Computed values

Within DD-RSH-CAM, stannite-type ZnCu2SiTe4 is found to have a calculated largest gap near EF of 1.203 eV and a calculated highest occupied to lowest unoccupied eigenvalue gap of 1.203 eV. As measured, ZnCu2SiTe4 (I-42m) has a band gap of 1.47 eV (stannite, 300 K, direct). Within r2SCAN+rVV10, orthorhombic NiAl7Cu4O16 (space group #20) (middle pair) (remark: doubtful) is found to have a density of states N(E) averaged over approximately EF ± 0.4 eV of 0.211 states/eV per atom, a spin polarisation near the Fermi level of -95.99 %, a total magnetic moment per cell of 6 μ_B and a maximum local spin moment of 0.793 μ_B.